First-principles data

Calculations on a free-standing (110) film of 10 cation layers cut from zinc blende (F-43m) AlN (planes indexed in a 4.4 × 4.4 × 4.4 Å lattice, (2×2) surface mesh, loading of 3 H<sub>2</sub>O/54 Å² on each face) with r²SCAN on r²SCAN+rVV10 geometries (remark: not checked against measurements) yield an E<sub>rel</sub> (refs. bulk P63mc WZ and free H<sub>2</sub>O, 0 K) of -41.9 meV per cation and an energy of the crystal that it was cut from relative to the bulk wurtzite (P63mc) phase of 48.1 meV per cation.